First-principles data

We ran r2SCAN meta-GGA on an O atom (neighbours Ga at 1.88 Å (which has 3 O), Zn at 2.07 Å (4 O), In at 2.34 Å (6 O), In at 2.39 Å (5 O); 2.88 Å from the defect) at an O vacancy holding one H (charge +1; as H on metal; the missing O was bonded to 1 In and 2 Ga; nearest metals Ga at 1.8 Å, Ga at 2.0 Å, In at 2.5 Å, In at 3.2 Å and Zn at 3.2 Å) in amorphous InGaZnO4 (cooled at 270 K/ps) (remark: not checked against measurements; a learned potential made the glass; includes a lasting rearrangement of the glass; without the cell's charged background, about 0.2 eV higher per unit of positive charge; with the core hole its sign may differ) and found that its initial-state chemical shift of the O 1s binding energy from its mean in the defect-free film is 0.69 eV and its defect-induced initial-state shift in the O 1s binding energy of the same atom is 1.39 eV.